DFT results

crystal; system; method; remark; effective correlation energy U [eV]
interstitial O in amorphous InGaZnO4; at a site where it rests at charge 0 as a peroxide ion, with O bonded to Ga at 1.98 Å, Zn at 2.23 Å, In at 2.25 Å, and O bonded to Ga at 1.97 Å, Zn at 2.43 Å; HISS; "a learned potential made the glass; not checked against measurements, and a related check on crystals missed; a single hole may be bound too weakly; one site in one model"; -0.33